DFT results

The vacancy–selenium complex (V_{Ga}–Se_{As}) in GaAs (gallium arsenide) (most stable configuration of each charge state) was studied in hybrid DFT (HSE06) (remark: it may have changed its form), where its ΔEf at -2% biaxial strain in the (001) plane, lowest-energy defect orientation, q = -1, EF = E_VBM equals -318 meV.

N on O's site next to a vacancy of Sc in cubic Sc2O3 (space group Ia-3) (in its lowest form at each charge) was studied in hybrid DFT (HSE06) (remark: it may have changed its form; not checked against measurements), where its ΔEf at -2% biaxial strain in the (001) plane, lowest-energy defect orientation, q = +4, EF = E_VBM equals 358 meV and its ΔEf at +2% biaxial strain in the (001) plane, lowest-energy defect orientation, q = +4, EF = E_VBM equals -101 meV.

Within hybrid DFT (HSE06), the vacancy–tellurium complex (V_{Ga}–Te_{P}) in GaP (gallium phosphide) (most stable configuration of each charge state) (remark: it may have changed its form; not checked against measurements) is found to have a ΔEf at -2% biaxial strain in the (001) plane, lowest-energy defect orientation, q = -1, EF = E_VBM of -151 meV.